First-principles data

crystal & symmetry & theory & result \\
\hline
Ba$_{3}$Ir$_{2}$O$_{9}$ & P-3m1 & r²SCAN & frequency of the lowest Γ-point optical mode 82 cm^-1 \\
TaNb11Si11B & Cm & r²SCAN & frequency of the lowest Γ-point optical mode 85 cm^-1; frequency of the highest optical mode at q = 0 neglecting LO–TO splitting 507 cm^-1 \\
CaLaNiTaO$_{6}$ & Pc & r2SCAN+U & frequency of the lowest Γ-point optical mode 78 cm^-1 \\